r2SCAN+rVV10 with HSE06 band edges predicts that a BaSe<sub>3</sub> (001) [P-42<sub>1</sub>m]/HfZrO<sub>4</sub> (001) [P2<sub>1</sub>] [ferroelectric hafnia (100)] junction has a valence offset (film less substrate) of 2.09 eV and a conduction offset (film less substrate) of -1.77 eV.
r2SCAN meta-GGA predicts that VW5B3 in Cm (partner: Cu(001)) has a work of adhesion to Cu(001) by r2SCAN of 4.19 J/m² and a wetting ratio with Cu(001) by r2SCAN of 1.20.
r2SCAN+rVV10 predicts that AgCl (110) [Fm-3m] on Ca<sub>3</sub>WO<sub>6</sub> (001) [P2<sub>1</sub>/c] has a work of separation of 1.25 J/m², a shortest distance across of 2.09 Å and an interface dipole of 1.93 eV.
r2SCAN+rVV10 gives LaSe (100) [Fm-3m] on TiB<sub>2</sub> (10-12) [P6/mmm] a work of separation of 2.44 J/m², a shortest distance across of 2.69 Å and a contact potential of -1.21 eV.
r2SCAN+rVV10 gives Nb<sub>2</sub>AlC (0001) [P6<sub>3</sub>/mmc] on SrO (100) [Fm-3m] a shortest distance across of 1.98 Å and an interface dipole of 3.50 eV.
r2SCAN meta-GGA gives Mg<sub>2</sub>Zn<sub>2</sub>InNS<sub>4</sub> in Pca2<sub>1</sub> a volume of 20 Å³/atom.
r2SCAN+rVV10 gives LiF (100) [Fm-3m] on Na<sub>4</sub>OI<sub>2</sub> (001) [I4/mmm] a work of separation of 0.175 J/m², a shortest distance across of 2.89 Å and an interface dipole of -0.500 eV.
r2SCAN+rVV10 gives GaF<sub>3</sub> (01-12) [R-3c] on HfO<sub>2</sub> (010) [Pbca] a work of separation of 2.08 J/m², a shortest distance across of 1.89 Å and an interface dipole of 2.44 eV.
r2SCAN+rVV10 with HSE06 band edges predicts that a LiOH (001) [P4/nmm]/Si (100) [Fd-3m] junction has a valence offset (film less substrate) of -1.41 eV and a conduction offset (film less substrate) of 3.66 eV.
r2SCAN+rVV10 gives NaCl (100) [Fm-3m] on ZnSnP<sub>2</sub> (100) [I-42d] a work of separation of 0.212 J/m², a shortest distance across of 2.91 Å and an interface dipole of -0.0924 eV.
r2SCAN+rVV10 predicts that Fm-3m LaS(100) on P63/mmc Cr2AlC(10-10) has a work of separation of 1.28 J/m², a shortest distance across of 2.37 Å and a contact potential of -2.43 eV.
r2SCAN+rVV10 predicts that Pt (111) [Fm-3m] on CuI (110) [F-43m] has a shortest distance across of 2.48 Å and an interface dipole of 1.25 eV.
r2SCAN+rVV10 with HSE06 band edges predicts that F-43m CdS(110) on F-43m BeS(110) has a valence offset (film less substrate) of 0.125 eV and a conduction offset (film less substrate) of -1.84 eV.
r2SCAN meta-GGA predicts that NaY13Mg4Zr2Os2Rh18 in P4/mmm has a volume of 19 Å³/atom.
r2SCAN+rVV10 gives P21/m Pt6Si5(001) on P42/mnm TiO2(100) (remark: this method failed a lab check: work of separation) a work of separation of 1.00 J/m².
r2SCAN meta-GGA predicts that Zr<sub>6</sub>Ni<sub>20</sub>P<sub>13</sub> in P-6 has an energy of formation of -0.9 eV/atom.